DFT results

compound & symmetry & theory & electric field gradient (EFG) V_zz at calcium nuclei [×10²¹ V/m²] & asymmetry parameter of the electric field gradient at Ca & magnitude of e²qQ/h at the Ca site [MHz] & highest pure quadrupole resonance frequency of calcium [MHz] & electric field gradient (EFG) V_zz at yttrium nuclei [×10²¹ V/m²] & asymmetry parameter of the electric field gradient at Y \\
\hline
orthorhombic CaYAl6 & Pmm2, #25 & DFT (r2SCAN) & -0.58 & 0.20 & 0.571 & 0.122 & 1.29 & 0.28 \\